Computed values

α-Al2O3 [R-3c], Sn on Al's site, charge -1 by GGA-PBEsol => shortest Sn–O distance around Sn (×3) 2.14 angstrom, force constant k of the Sn–O stretch (3 nearest O atoms) 7.6 eV/Å², 4th to 6th shortest Sn–O interatomic distance 2.41 angstrom, bond-stretching force constant k between Sn and its 4th through 6th closest O atoms 1.4 eV/Å²